DFT results

Compound & Symmetry & Case & Theory & Maximum distance from Ta to its first-shell neighbors [Å] & Volume change [%] \\
\hline
Al$_{3}$Co$_{3}$TaTi & #25 & at 1.5 GPa & DFT-PBEsol & 2.777 & -0.852 \\